We ran HSE06+D3(BJ) on an interfacial O-vacancy–NH complex at the a-Al₂O₃/1L-MoS₂ interface (1.5 Å from interface 1 on the amorphous Al₂O₃ side) (remark: one site in one model; the glass itself may hold the carrier; this method missed its lab check) and found that its thermodynamic charge transition level ε(+1/0) relative to the valence band maximum of monolayer MoS₂ is 0.15 eV.